Calculated properties

compound	symmetry	system	measured	method	remark	result
Cd2SeTe	R-3m	-	-	PBEsol	without LO-TO splitting	maximum zone-center phonon frequency (no LO-TO splitting) 136 cm^-1
fluorite-type silica	-	-	-	PBE+D3	-	energy per atom referenced to the Ima2 structure 968.4 meV/atom
alpha-alumina	#167	at 10 GPa	Al2O3 (α (sapphire), R-3c) at ambient pressure: band gap 8.8 eV	HSE06@PBE	-	calculated band gap 8.47 eV
TlSbHf2O6	#38	-	-	mBJ	-	directionally averaged hole effective mass (harmonic mean) 0.809 m₀
molybdenum dioxide (MoO2)	-	free-standing 2D crystal, biaxially strained in plane by +2%	-	PBEsol	-	ionisation energy 6.47 eV
Mo-Al compound Mo5Al3	#140	-	-	LDA	-	V/N 14.7 Å³ per atom
SnGeO4	Cmmm	-	-	GW (G0W0@PBE)	-	calculated band gap 2.26 eV
titanium indium nitride (Ti3InN4)	#221	-	-	r2SCAN	-	V/N 10.4 Å³ per atom
lutetium zinc indium carbide (Lu6ZnInC2)	#123	-	-	PET-MAD-S 1.6 (machine-learned potential)	-	formation energy per atom -0.60 eV/atom
hafnium zirconium sulfide (HfZrS4)	#10	-	-	PBE	-	calculated smallest valence-to-conduction band gap at the same k-point 0.911 eV
scandium iron sulfide (ScFeS3)	#221	-	-	PBEsol	-	formation energy per atom -0.50 eV/atom
rhenium tungsten titanium telluride (Re2WTiTe8)	#6	at 0.5 GPa	-	PBE+D3(BJ)	-	V/N 23.9 Å³ per atom
PdFeAs2Se2	#4	-	-	PBE	-	calculated band gap 0.30 eV
calcium bismuth niobium oxide (Ca2BiNbO6)	#87	-	-	MACE-MPA-0 (machine-learned potential)	-	formation energy per atom -2.48 eV/atom
MoWSe2Te2	#156	biaxially strained by -1.5% in the (0001) plane, cell otherwise fixed	-	HSE06	doubtful: the k-points may have missed a band edge, or a crossing of bands	calculated band gap 1.03 eV
spinel zinc indate	#227	+2% strain applied along the [110] axis	-	PBEsol	-	density ρ 6.642 g cm⁻³; mean nearest-neighbour distance 2.071 Å; shortest center-to-vertex distance in the O coordination polyhedron 2.022 Å; longest O–neighbour distance in the first coordination sphere 2.194 Å; avg. transverse strain εT -0.634 %